First-principles data

Formula, Space group, System, Functional, Result
Rb2PtI6, Fm-3m, -, r²SCAN+rVV10, crystallographic density D_x 5.36 g/cm^3; E_hull (compound itself excluded from the hull) -56 meV per atom; cohesive energy (E_coh) 2.74 eV atom⁻¹
nickel hydride (Ni3H5), R-3m, -, r²SCAN, magnetic moment 0.00 μ_B/atom
ordered ScGe0.25Si0.75, Pmm2, -, GGA-PBEsol, atomic volume 17.9 Å³/atom
Bi2GeWO8, I-4, -, r²SCAN, crystallographic density D_x 8.58 g/cm^3; cohesive energy (E_coh) 5.05 eV atom⁻¹
cesium cadmium nitrite (CsCd(NO2)3), R3, -, r²SCAN, crystallographic density D_x 3.93 g/cm^3; E_hull (compound itself excluded from the hull) 101 meV per atom; cohesive energy (E_coh) 3.73 eV atom⁻¹
niobium(V) oxybromide (NbOBr3), Ama2, -, r²SCAN+rVV10, DOS effective mass of electrons m_de 2.27 m0; effective electron mass m_n* in the direction of lowest mass 0.85 m0; m*_e along the heaviest axis 4.34 m0; vertical energy gap from the conduction band edge to the next band up 0.23 eV; hole density-of-states effective mass 2.29 m0; hole effective mass in the lightest direction 0.30 m0
potassium magnesium rhodium fluoride (KMgRhF6), F-43m, spin-paired calculation, rev-vdW-DF2, E_form -2.59 eV atom⁻¹
potassium barium copper arsenide (K2BaCu3As3), R-3c, -, r²SCAN+rVV10, width of the photon-energy interval showing hyperbolic behaviour 0.45 eV; C* value in CIELAB colour space 9; L* value 60; CIELAB red–green component 9; b* 1; minimum plasma energy over polarizations 0.37 eV